At the HSE06 hybrid DFT level, an ultrathin sheet of V$_{2}$Se$_{3}$Te (remark: doubtful) shows an electron affinity of 5.00 eV.
According to DFT (PBEsol), an ultrathin sheet of tungsten molybdenum sulfide (WMoS$_{4}$) (uniaxial strain of +3% in the sheet plane, transverse to the shortest primitive vector) has an electron affinity of 4.19 eV.
At the r2SCAN+D3(BJ) level, an ultrathin sheet of In$_{3}$Se$_{2}$S (remark: doubtful) shows an electron affinity of 4.28 eV.
According to HSE06@PBE, a sheet of Ga4Te2SeS (-1.2% biaxial strain in its plane) (remark: doubtful) has an electron affinity of 3.41 eV.